[PBEsol] Ba/Nb co-doped tetragonal ZrO₂ (P42/nmc) with 6.25% Ba and 12.5% Nb on the cation sites, relaxed lattice parameters and positions (zero stress), one Zr₂₆Nb₄Ba₂O₆₄ SQS, no configurational averaging (remark: the same calculation in r2SCAN+rVV10 missed its lab check; the tetragonal cell is distorted, and is tetragonal only on average; the cell is held, and may deform if free): tr(ε^S)/3 (static, relative) = 37.4, smallest principal value of εr^S (static) = 21.5, intermediate principal value of the clamped static dielectric tensor = 39.5, maximum principal value of the clamped static dielectric tensor (constant strain) = 51.2
[RPBE] O vacancy near the interface of SiO₂ on a Si₀.₇₅Ge₀.₂₅(001) layer strained to the Si lattice, 2.0 Å into the amorphous SiO2 from interface 1, total charge 0, reaction: Si-Si + NH3 → Si-NH2 + H-Si (remark: one path at one site in one model; an end point may not be fully relaxed; may include a change elsewhere in the stack; more than one step, with one saddle converged; the path dips below its end; not checked against measurements): reverse barrier = 0.99 eV
[B3LYP-D4/C-PCM] second transition state of the Si-N bond-breaking wet-etch reaction between aqueous HF and Si(OH)₃-NHSiH₃ (SiN_x cluster model), 4 further explicit waters, etchant at 1 mol/L, associative path; at this point: Si-N breaks: Si–N distance to the leaving group = 2.694 Å, imaginary frequency (absolute value) = 77 cm⁻¹
[r²SCAN] extra Rh atom in borophosphosilicate glass at a 3:2:14 ratio of B to P to Si, in the 0 charge state, mean over the most stable site of each cell (remark: this method missed its lab check; the glass is a bond-switching model): nearest-neighbor distance of Rh = 1.95 Å
[ωB97M-V//ωB97X-D3(BJ)] gas-phase dissociation HfMe(NMe2)⁺ → HfMe + NMe2⁺ (rearranged) (remark: not checked against measurements): dissociation energy at 0 K = 3.49 eV
[LAK on r²SCAN geometries] a-In-Ga-O (cation ratio In:Ga = 1:2), Ga atom (with a share of the trapped electrons; neighbours O at 1.84, 1.90 and 1.93 Å; nearest metal Ga at 2.62 Å; 1.62 Å from the defect) at an O vacancy with one H 2.3 Å away (charge -1; as H on metal; the missing O was bonded to 1 In and 3 Ga; the metals nearest to the vacant site are Ga at 1.6 Å, Ga at 1.7 Å, Ga at 2.3 Å, In at 2.7 Å and Ga at 3.3 Å) (remark: such values missed their lab check; a learned potential made the glass; metals trap two of the electrons, and in HSE06 such forms are almost never as stable as charge +1): ⁷¹Ga NMR quadrupolar coupling parameter C_Q = -13.7 MHz, asymmetry ηQ of the quadrupole coupling tensor = 0.75
[r²SCAN-D4//ωB97X-D3(BJ)] the gas-phase protolysis Rh(MeCp)(chd) + CH3OH → Rh(CH3O)(chd) + MeCpH, MeCpH: 1-methylcyclopentadiene, chd: 1,3-cyclohexadiene (remark: the same calculation in ωB97M-V missed its lab check on transition metals' reaction enthalpies): ΔH_rxn at 298 K = 157.8 kJ mol⁻¹
[optB88-vdW//rev-vdW-DF2] adlayer of atomic Si on Al/Cu-terminated θ-CuAl₂(101), 1.41 nm² of surface per periodic cell (remark: not checked against measurements; the surface itself rearranges): average formation energy per adsorbate at a coverage of 12.8 nm⁻², relative to gas-phase SiH₄ and H₂ = 0.06 eV, average formation energy per adsorbate at a coverage of 14.9 nm⁻², relative to gas-phase SiH₄ and H₂ = 0.07 eV
[harmonic transition-state theory on rev-vdW-DF2] reaction Ir(MeCp)(chd)* + H* → Ir(chd)* + MeCpH* on Ir(211), MeCpH: 1-methylcyclopentadiene, chd: 1,3-cyclohexadiene (remark: this method missed its lab check on barriers; an adsorbate's ring lies on the surface, and has nearly left its metal; the saddle is only one stage's, and another may be higher; DFT didn't follow the whole path): log10 of the forward rate coefficient in s⁻¹ per surface site at 200 °C, for unit coverages of the reactants = -11.1, log10 of the forward rate coefficient in s⁻¹ per surface site at 300 °C, for unit coverages of the reactants = -6.9, log10 of the forward rate coefficient in s⁻¹ per surface site at 400 °C, for unit coverages of the reactants = -4.0
[ωB97M-V/SMD//B3LYP-D4] silicon nitride wet-etch step in which aqueous H₃O⁺ breaks the Si-N bond of the model cluster SiF₃-NHSi(OH)₃ by acid hydrolysis, 3 additional explicit water molecules, 1 M etchant, associative mechanism (remark: this method missed its lab check): electronic energy of the reactant complex relative to the isolated reactants = -41.6 kJ mol⁻¹, Eel(TS1, Si-O formation) − Eel(separated reactants) = -31.6 kJ mol⁻¹, electronic energy ΔE of the first intermediate (an adduct) with the separated reactants as zero = -39.5 kJ mol⁻¹, electronic energy ΔE of the second TS (transfer of H) measured from the separated reactants = -18.1 kJ mol⁻¹, electronic energy of the second reaction intermediate (adduct) measured from the reactants at infinite separation = -31.4 kJ mol⁻¹, relative electronic energy of TS3 (H transfer, separated reactants set to zero) = -21.2 kJ mol⁻¹
[r²SCAN+rVV10] OH-functionalized amorphous SiO₂ (4.1 groups/nm²), reaction O-H* + O-SnMe(NMe2)2* → (O)2SnMe(NMe2)* + HNMe2 (later ligand exchange; following O-H* + SnMe(NMe2)3 → O-SnMe(NMe2)2* + HNMe2; the grafted Sn is bonded to one O of the surface), calculated in a cell of 1.45 square nanometers (remark: one patch of a glass that a learned potential made): length of the new tin–oxygen bond in the reaction product = 2.02 Å
[HSE06] V_O with added N near the a-Al₂O₃/a-InGa₃Zn₂O₈ interface, at a depth of 1.1 Å in amorphous InGa₃Zn₂O₈ from interface 1 (remark: one site in one model; the glass itself may hold the carrier; includes a wider rearrangement of the stack; this method missed its lab check): (+3/+2) charge transition level above the VBM of amorphous InGa₃Zn₂O₈ = 1.99 eV
[r²SCAN] amorphous In-Zn oxide (In:Zn = 1:3), In atom (bonded to 5 O; 3.97 Å from the defect) at an O vacancy (charge +2; the missing O was bonded to 4 Zn; nearest metals Zn at 1.5 Å, Zn at 1.9 Å, Zn at 2.8 Å, Zn at 2.9 Å and Zn at 3.0 Å) (remark: not checked against measurements; a learned potential made the glass; includes a lasting rearrangement of the glass; without the cell's charged background, about 0.2 eV higher per unit of positive charge; with the core hole its sign may differ): In 1s XPS binding energy shift (initial-state approximation) referenced to the mean of all In sites in the defect-free film = -0.04 eV, initial-state contribution to the In 1s binding energy shift, referenced to the same atom with no defect present = -0.02 eV
[HSE06 on r²SCAN geometries] amorphous 1:3:2 indium-gallium-zinc oxide, O atom (bonded to 1 In, 1 Ga and 1 Zn; to 2 In and 2 Zn without the defect; 2.77 Å from the defect) at interstitial H (charge -1; as a hydroxyl; nearest metals Zn at 2.4 Å, Ga at 2.4 Å, In at 2.7 Å, Zn at 2.8 Å and Zn at 2.8 Å) (remark: such values missed their lab check; a learned potential made the glass; metals trap two of the electrons, and in HSE06 such forms are almost never as stable as charge +1): ¹⁷O NMR quadrupolar coupling parameter C_Q = 4.25 MHz
[HSE06] zinc-blende InP in F-43m, P on In's site next to P on In's site, charge -1, spin 1/2, about C1 symmetry, nucleus: In with 4 P at 2.56 to 2.57 Å, 4.45 Å from the atom with the most spin (remark: this charge is never the stable one): spin density integrated over the atom's Voronoi cell = 0.032 electrons, local s-channel spin population (PAW-sphere projection) = 0.004 electrons, net p-electron spin within the atom's projector augmented-wave sphere = 0.011 electrons, d-orbital spin population in the atom's PAW sphere = 0.005 electrons
[RPBE on r²SCAN geometries] an extra Ge atom in amorphous Ru46W28N26, relaxed from the largest voids, mean over sites (remark: not checked against measurements; a learned potential made the glass; an estimate, as the glass settled further at some sites): E_sol (ref. bulk Ge) = 0.31 eV
[r²SCAN] substitutional W–V_Ni pair diffusion along the Σ3 (112)[11̄0] symmetric tilt grain boundary in CsCl-type NiAl (remark: not checked against measurements; a lower path may exist): barrier height for diffusive migration along [11̄0] = 2.83 eV
[HSE06] cubic Ga₇AlAs₈ in #216, Sc dopant on an Al site (Sc_Al), alloy with an ordered atomic arrangement: nearest-neighbour Sc–As distance, charge state 0 = 2.58 Å, Δr(Sc) from the lattice site, q = 0 = 0.07 Å
[r²SCAN] gallium nitride, Cd–F complex (Cd_Ga–F_N), ground-state structure at each charge state q (remark: not checked against measurements): relaxation volume (charge state +1, electron reservoir at the VBM) = 12.4 Å3, relaxation volume in charge state +1 with the Fermi level at the conduction band minimum = 18.1 Å3, strain derivative of the defect formation energy, dE_f/dε, for biaxial tension in the (001) plane, q = +1, EF at the VBM = -261 meV/%, strain derivative of the defect formation energy for uniaxial stress along [100] (tensile strain positive), charge state +1, EF at the VBM, minimum over defect orientations = -99 meV/%, max. dE_f/dε over orientations (uniaxial stress ∥ [100], tensile ε > 0, q = +1, EF = E_VBM) = -82 meV/%
[r²SCAN+rVV10//rev-vdW-DF2] N₂H₄* → NH₂NH* + H* on Mo(321) already carrying 2.7 × 10¹⁴ CH₂CHCH₂/cm², 1.11 nm² of surface per periodic cell (remark: the same calculation in rev-vdW-DF2 missed its lab check on clean surfaces' barriers; the layer rearranges into a higher form than its reference, and a lower one may exist): activation energy from the adsorbed reactant = 0.45 eV
[LAK on r²SCAN geometries] a-In-Zn-O (cation ratio In:Zn = 1:1), Zn atom (bonded to 4 O; 3.75 Å from the defect) at interstitial H (charge -1; as H on metal; nearest metals Zn at 1.6 Å, Zn at 1.7 Å, In at 3.3 Å, Zn at 3.5 Å and In at 3.6 Å) (remark: such values missed their lab check; a learned potential made the glass; usually not the lowest form at this charge): ⁶⁷Zn quadrupole coupling constant (C_Q) = 17.9 MHz
[RPBE on r²SCAN geometries] trigonal tantalum hemicarbide in #164, Li solute, chemical-potential range limited by precipitation of the pure elements or by vacancies forming spontaneously, without other compounds as competing phases (remark: not checked against measurements): activation energy for interstitial diffusion at equilibrium under Ta-rich conditions, referenced to the most stable site = 3.27 eV, activation energy for interstitial diffusion at equilibrium under C-rich conditions, referenced to the most stable site = 4.26 eV
[DD-PBE0 on r²SCAN geometries] an extra Ir atom in amorphous SiO2 with one OH group to six Si, charge +2, Fermi level at mid-gap, mean over cells' lowest sites (remark: not checked against measurements; the glass is a bond-switching model): solution energy relative to a free Ir atom = -1.09 eV
[LAK on r²SCAN geometries] a-In-Ga-O (cation ratio In:Ga = 1:5), O atom (bonded to 3 Ga; 2.96 Å from the defect) at an O vacancy (charge +2; the missing O was bonded to 1 In and 2 Ga; nearest metals Ga at 2.2 Å, Ga at 2.4 Å, Ga at 2.8 Å, Ga at 2.8 Å and In at 2.9 Å) (remark: such values missed their lab check; a learned potential made the glass): ¹⁷O NMR quadrupolar coupling parameter C_Q = 3.97 MHz
[r²SCAN-D4//ωB97X-D3(BJ)] gaseous As(NEtMe)2(OH), name: bis(ethylmethylamino)(hydroxy)arsine (remark: not checked against measurements; the ion is at best metastable): electron affinity E(optimized neutral) − E(optimized anion) = -0.44 eV, E(neutral) − E(anion) at the anion's equilibrium geometry = 1.07 eV
[harmonic transition-state theory on RPBE//rev-vdW-DF2] the reaction Ni(cyclo[CCHCHCHCH])* → Ni* + cyclo[CCHCHCHCH]* on Ni(111) (remark: an adsorbate's ring lies on the surface, and has nearly left its metal; the saddle has no imaginary mode on a rigid slab): log10 of the forward rate constant in s⁻¹ at 200 °C = 4.5, log10 of the forward rate constant in s⁻¹ at 300 °C = 6.0, log10 of the forward rate constant in s⁻¹ at 400 °C = 7.0
[HSE06 ΔSCF on r²SCAN geometries] a-In-Ga-O (cation ratio In:Ga = 1:1), random atom, defectless (remark: not checked against measurements; a learned potential made the glass): mean shift in In 3d core-electron binding energy (ΔCEBE) across 16 sites, measured from the indium average in the defect-free film = -0.11 eV, minimum ΔEB(In 3d) over 16 sites, referenced to the mean for In in the defect-free film = -0.75 eV, XPS binding-energy shift of In 3d from the indium average in the defect-free film (highest value among 16 sites) = 0.51 eV, In 3d ΔBE spread (1σ over 16 sites) = 0.28 eV, In 3d core-level shift (CLS) averaged over the 5 sites with 5 O as bonded neighbours and referenced to the mean In binding energy in the defect-free film = 0.02 eV, In 3d core-level shift (CLS) averaged over the 10 sites with 6 O as bonded neighbours and referenced to the mean In binding energy in the defect-free film = -0.15 eV
[DD-PBE0 on HSE06 geometries] zircon-type hafnium silicate, Al–N complex (Al_Si–N_O), charge +1, spin 1/2, about C1 symmetry, nucleus: O with 1 Si at 1.60 Å and 2 Hf at 2.13 to 2.33 Å, 2.49 Å from the atom with the most spin (remark: this charge is never the stable one): ¹⁷O hyperfine coupling (Axx + Ayy + Azz)/3 = -9.10 MHz, axial component of the ¹⁷O hyperfine tensor, (A∥ − A_iso)/2 = -8.59 MHz, quadrupolar coupling constant χ of oxygen-17 = -2.92 MHz, spin density integrated over the atom's Voronoi cell = 0.048 electrons
[HSE06 on r²SCAN geometries] amorphous 4:1:1 indium-gallium-zinc oxide, In atom (bonded to 6 O; 3.80 Å from the defect) at an O vacancy (charge 0; the missing O was bonded to 4 In; nearest metals In at 1.8 Å, In at 2.0 Å, In at 2.4 Å, In at 2.7 Å and In at 3.6 Å) (remark: such values missed their lab check, which had only other elements; a learned potential made the glass; it may ionize in a larger cell): ¹¹⁵In quadrupolar coupling constant C_Q = 117 MHz
[r²SCAN+rVV10] bilayer of WSiGeN4 (N-Si-N-W-N-Ge-N from the bottom) on WSi2N4 sliding from AbBcBbA BcCaCcB to AbBcBbA CaAbAaC stacking, atomic planes listed from the bottom, A/B/C for anions, layers strained to share one in-plane unit cell (remark: not checked against measurements): lattice constant a = 2.919 Å, biaxial strain Δa/a0 of the WSi₂N₄ sheet = 0.82 %, biaxial strain of the WSiGeN4 (N-Si-N-W-N-Ge-N from the bottom) layer = -0.88 %, absolute value of the vacuum potential step across an isolated WSiGeN₄ layer held at this lattice = 0.553 V, change in the electrostatic potential step (top vacuum minus bottom vacuum) = -287.7 mV, 2D switchable OOP polarization (half the absolute change in dipole moment per area) = 1.274 pC/m
[r²SCAN] polar o-HfO₂ co-doped with cation-site Y (6.25%) and anion-site H (3.12%), relaxed lattice parameters and positions (zero stress), one Hf₃₀Y₂O₆₂H₂ SQS, no configurational averaging: tr(ε^S)/3 (static, relative) = 21.4, low-frequency dielectric constant along [100], the long axis, at constant strain = 18.9, clamped static relative permittivity along b = 22.9, ε33^S (static, polar axis c) = 22.6
[rev-vdW-DF2] bare CoSi2(111), ending in a Si-Co-Si trilayer, ordered monolayer of the amine C12H27N (R-NH2 → RNH2*, R = dodecyl), 5.47 molecules/nm², 2 per cell (remark: this kind of calculation missed its lab check; not every molecule is bonded to the surface): monolayer thickness d between the uppermost atoms of the uncoated substrate and of the molecules, neglecting H = 14.7 Å